First-principles data

Task: estimate the harmonic transition-state theory on RPBE//rev-vdW-DF2 result for the reaction HCOOH* → HCO* + OH* on Ru(0001) precovered with 1.3 hfac per nm² (1.59 nm² cell, hfac: hexafluoroacetylacetonate).
Answer: log10 of the reverse rate constant in s⁻¹ at 300 °C, per site at unit coverages 5.4